RPBE predicts that a Li substitutional on Ag in AgSe (F$\bar{4}$3m) (1 in every 16 substituted) (remark: doubtful: it includes the strain energy of another functional's geometry) has a substitution energy E$_{sub}$ of -1.5 eV.

MACE-MPA-0 (machine-learned potential) predicts that an Al substitutional on Si in Pt$_2$Si (diplatinum silicide) (I4/mmm) (1 in every 8 substituted) (remark: doubtful) has a substitution energy E$_{sub}$ of -0.5 eV.

r²SCAN+D3(BJ) predicts that a P substitutional on S (next to 3 Mo) in MoVS$_4$ (P$\bar{6}$m2) (1 in every 16 substituted) (remark: doubtful: it includes the strain energy of another functional's geometry) has a substitution energy E$_{sub}$ of 1.9 eV.

PBEsol predicts that a Bi substitutional on Sn in SnSi$_3$ (P2$_1$/m) (1 in every 8 substituted) has a substitution energy E$_{sub}$ of 0.8 eV.

r²SCAN+rVV10 predicts that a Pb substitutional on In in InGaMgO$_4$ (R3m) (1 in every 4 substituted) (remark: doubtful: it includes the strain energy of another functional's geometry) has a substitution energy E$_{sub}$ of 2.8 eV.

LDA gives an In substitutional on Si (next to 4 Si) in SnSi$_7$ (P$\bar{4}$3m) (1 in every 28 substituted) (remark: doubtful: it includes the strain energy of another functional's geometry) a substitution energy E$_{sub}$ of 0.8 eV.

MACE-MPA-0 (machine-learned potential) gives a Ca substitutional on Sr (10-fold site) in Sr$_4$As$_2$O (I4/mmm) (1 in every 20 substituted) a substitution energy E$_{sub}$ of 0.2 eV.

MACE-MPA-0 (machine-learned potential) predicts that a Zn substitutional on B in wurtzite boron nitride (1 in every 18 substituted) has a substitution energy E$_{sub}$ of 5.3 eV.

MACE-MPA-0 (machine-learned potential) predicts that a P substitutional on S in CsLaS$_2$ (R$\bar{3}$m) (1 in every 14 substituted) has a substitution energy E$_{sub}$ of 2.5 eV.

PBE gives a Se substitutional on As in boron subarsenide (B$_6$As) (1 in every 4 substituted) (remark: doubtful: it includes the strain energy of another functional's geometry) a substitution energy E$_{sub}$ of 1.5 eV.

PBE predicts that a Bi substitutional on Mo in 2H-molybdenum diselenide (P6$_3$/mmc) (1 in every 8 substituted) (remark: doubtful: it includes the strain energy of another functional's geometry) has a substitution energy E$_{sub}$ of 5.1 eV.

LDA gives an As substitutional on P in NbP (niobium phosphide) (I4$_1$md) (biaxial ε$_∥$ = -2% on (001), doping level 1/18) (remark: doubtful: it includes the strain energy of another functional's geometry) a substitution energy E$_{sub}$ of 0.8 eV.